monoclinic TaNbI<sub>6</sub>Br<sub>2</sub> [C2, #5], uniaxially strained by -0.75% along [010] by HSE06+D3 -> average electron effective mass 1.56 mₑ
cubic lead zinc sulfide Pb<sub>3</sub>ZnS<sub>4</sub> [P-43m, #215] by r²SCAN -> average electron effective mass 0.31 mₑ
monoclinic In<sub>4</sub>AlP<sub>2</sub>Sb<sub>3</sub> [C2, #5], sheared by +5.4% between the [001] and [010] axes by GGA-PBEsol (remark: doubtful: the gap is so narrow that the bands may be inverted) -> average electron effective mass 0.03 mₑ
triclinic C<sub>6</sub>H<sub>8</sub>Br<sub>4</sub>Hg<sub>2</sub>N<sub>2</sub> [P-1, #2], in the unit cell of C<sub>6</sub>H<sub>8</sub>Cl<sub>4</sub>Hg<sub>2</sub>N<sub>2</sub> by optB88-vdW -> average electron effective mass 1.18 mₑ
tetragonal MgZn<sub>4</sub>STe<sub>4</sub> [I-4m2, #119], uniaxially strained by +1.5% along [110] by DFT-LDA -> average electron effective mass 0.10 mₑ
triclinic C<sub>6</sub>Al<sub>2</sub>Cl<sub>10</sub>N<sub>2</sub>S<sub>4</sub> [P-1, #2], uniaxially strained by +1% along [001] by r²SCAN+D3(BJ) (remark: doubtful) -> average electron effective mass 2.20 mₑ
monoclinic NaSeO<sub>2</sub>F [P2<sub>1</sub>/m, #11] by HSE -> average electron effective mass 1.72 mₑ
Na3SeO4F [I4/mcm] by r²SCAN -> average electron effective mass 0.62 mₑ
Y3LuC3 [Cc] by r²SCAN+SOC -> average electron effective mass 0.23 mₑ
LaYAl2O6 [R32] by SCAN -> average electron effective mass 1.15 mₑ
monoclinic tin gallium oxide SnGa<sub>4</sub>O<sub>7</sub> [Pc, #7] by HSE -> average electron effective mass 0.64 mₑ
rhombohedral C<sub>3</sub>H<sub>12</sub>AlN [R3m, #160], at a pressure of 3 GPa by HSE06+D3 -> average electron effective mass 1.67 mₑ
YGaO3 [Pm-3m] by r²SCAN -> average electron effective mass 0.51 mₑ
monoclinic lead titanium tin oxide Pb<sub>3</sub>Ti<sub>2</sub>SnO<sub>9</sub> [Cm, #8], -4.5% strain along the [001] axis, no transverse cell relaxation by r²SCAN -> average electron effective mass 1.37 mₑ
trigonal KNaZnCdSbAs [P3m1, #156] by r²SCAN -> average electron effective mass 0.06 mₑ
Ga2Al5P4As3 [R3m], +0.5% biaxial strain in the (10-10) plane by r²SCAN (remark: doubtful) -> average electron effective mass 0.35 mₑ
trigonal Li<sub>2</sub>Ta<sub>2</sub>SeS<sub>3</sub> [P3m1, #156] by GGA-PBEsol -> average electron effective mass 0.46 mₑ
Ruddlesden–Popper Sr<sub>3</sub>Ti<sub>2</sub>O<sub>7</sub> by GGA-PBEsol -> average electron effective mass 0.57 mₑ
Cs2PbTe2 [Ibam] by r²SCAN (remark: doubtful) -> average electron effective mass 1.32 mₑ
orthorhombic Au<sub>2</sub>GeSe<sub>3</sub> [Cmc2<sub>1</sub>, #36], (100)-plane biaxial strain: -0.75% by rev-vdW-DF2 -> average electron effective mass 0.29 mₑ
monoclinic RbNaCu<sub>4</sub>Cl<sub>4</sub>I<sub>2</sub> [Pm, #6] by HSE -> average electron effective mass 0.37 mₑ
triclinic CuV<sub>2</sub>O<sub>6</sub> (copper metavanadate) [P-1, #2], uniaxially strained by -1% along [001] by HSE (remark: doubtful) -> average electron effective mass 2.35 mₑ
C6H12N3OP [R3m] by HSE12s -> average electron effective mass 1.02 mₑ
monoclinic Mg<sub>2</sub>AgGaTe<sub>3</sub>Se [Cm, #8] by LMBJ (remark: doubtful) -> average electron effective mass 0.22 mₑ
tetragonal barium lead telluride BaPbTe<sub>2</sub> [P4/mmm, #123] by vdW-DF-C09 -> average electron effective mass 0.14 mₑ
GeHfO3 [Pm-3m] by MS-PBEl -> average electron effective mass 0.28 mₑ
monoclinic Au<sub>2</sub>HgSiS<sub>3</sub>Se [Cm, #8] by r²SCAN -> average electron effective mass 0.40 mₑ
monoclinic Pb<sub>3</sub>MgTeSSe<sub>2</sub> [C2/m, #12] by r²SCAN (remark: doubtful) -> average electron effective mass 0.23 mₑ
InSc4N5 [I4/m], +0.75% biaxial strain in the (001) plane by r²SCAN -> average electron effective mass 0.53 mₑ
AgAlSiTe4 [I-4], +1.6% uniaxial strain along [001] by SCAN+rVV10 -> average electron effective mass 0.46 mₑ
trigonal copper gallium aluminum oxide Cu<sub>2</sub>GaAlO<sub>4</sub> [P-3m1, #164], +1.6% biaxial strain in (0001), no Poisson relaxation by optB88-vdW -> average electron effective mass 0.52 mₑ
rhombohedral Ba<sub>2</sub>SbTaO<sub>6</sub> [R-3, #148], at a pressure of 6 GPa by GGA-PBEsol -> average electron effective mass 0.45 mₑ